Ni₂ZrSb (P6₃/mmc); r²SCAN; density 8.68 g/cm³; energy above competing phases 30 meV/atom; cohesive energy 4.97 eV/atom; states at Fermi level 0.71 per eV per atom
Y3Al (Cmcm); r²SCAN; density 4.18 g/cm³; energy above competing phases 67 meV/atom; cohesive energy 4.17 eV/atom; states at Fermi level 0.73 per eV per atom
Cs₂Pt₃ (R3̄m); r²SCAN; density 8.26 g/cm³; cohesive energy 3.77 eV/atom; states at Fermi level 0.643 per eV per atom
Bi₂Cr₄O₁₅ (C2); r2SCAN+rVV10; density 4.44 g/cm³; energy above competing phases 55 meV/atom; cohesive energy 4.63 eV/atom
Hf₁₅Ga₅Sn₄ (Cmcm); r²SCAN; density 11.80 g/cm³; energy above competing phases 8 meV/atom; cohesive energy 5.60 eV/atom; states at Fermi level 0.38 per eV per atom
Ni4GaSi7 (P-43m); GGA-PBEsol; density 5.29 g/cm³; energy above competing phases -8 meV/atom; states at Fermi level 0.24 per eV per atom
Ba₅In₂NbO₁₀ (P4/mmm); r²SCAN; density 6.32 g/cm³; energy above competing phases 77 meV/atom; cohesive energy 5.42 eV/atom; states at Fermi level 0.06 per eV per atom
YHf6N9 (R-3); GGA-PBEsol; density 9.79 g/cm³; energy above competing phases 76 meV/atom